Simulation summary

| formula | space group | theory | net magnetic moment [μB/atom] |
|---|---|---|---|
| Y$_4$Pt$_3$ | I$\bar{4}$3d | GGA-PBEsol | 0.00 |